{"formula": "La2Ta2O7Cl2", "sg": "C2/m", "case": "(100) surface", "xc": "G0W0 from r²SCAN, with the vacuum from r²SCAN", "ionization energy (G0W0) [eV]": 8.99, "electron affinity from one-shot GW [eV]": 4.03}
{"formula": "LiBa2Mg2Al5N8", "sg": "P-1", "case": "(01-1) surface", "xc": "G0W0 from r²SCAN, with the vacuum from r²SCAN", "ionization energy (G0W0) [eV]": 3.52, "electron affinity from one-shot GW [eV]": -0.51}